Simulation summary

Within r²SCAN, a (001)-oriented surface of Cd1 Na1 Sb1 (space group No. 61) is found to have an IP of 3.0 eV.